DFT results

DFT-r2SCAN run on RbBi2F7 in Cmm2 finished: computed least direct gap = 4.93 eV
DFT-HSE06 run on BaCu2O2 in I41/amd finished: computed least direct gap = 2.60 eV
DFT-HSE06 run on rubidium perchlorate in No. 62 finished: computed least direct gap = 7.87 eV
DFT-HSE06 run on sodium aluminum sulfate in No. 12 finished: computed least direct gap = 8.05 eV
DFT-r2SCAN run on SnBa3Se3S in No. 160 finished: computed least direct gap = 1.44 eV
DFT-HSE06 run on defect chalcopyrite cadmium thioaluminate finished: computed least direct gap = 4.08 eV [observed: band gap 4.2 eV (tetragonal, approximate)]
DFT-HSE06 run on antimony tribromide in No. 62 finished: computed least direct gap = 3.95 eV
DFT-HSE06 run on calcium metagermanate in No. 74 finished: computed least direct gap = 3.67 eV, density = 5.17 g/cm³, energy above competing phases = 103 meV/atom [observed: CaGeO3 (perovskite, Pnma): density 5.17 g/cm³]
DFT-HSE06 run on matlockite-type strontium fluoroiodide finished: computed least direct gap = 5.47 eV
DFT-HSE06 run on GeTaN3 in No. 12 finished: computed least direct gap = 1.86 eV, computed band gap with spin-orbit coupling = 1.70 eV
DFT-HSE06 run on Ca2CN2F2 in No. 11 finished: computed least direct gap = 5.85 eV, density = 2.61 g/cm³
DFT-HSE06 run on HgGeTeO6 in P312 finished: computed least direct gap = 3.19 eV
DFT-HSE06 run on Al2HgAg2Se5 in No. 8 finished: computed least direct gap = 0.99 eV
DFT-HSE06 run on praseodymium scandate in No. 62 (remark: 4f levels left out) finished: computed least direct gap = 6.09 eV [observed: band gap 4.74 eV]
DFT-HSE06 run on cubic cesium tantalate finished: computed least direct gap = 3.11 eV
DFT-HSE06 run on BiBrF2 in No. 39 finished: computed least direct gap = 2.70 eV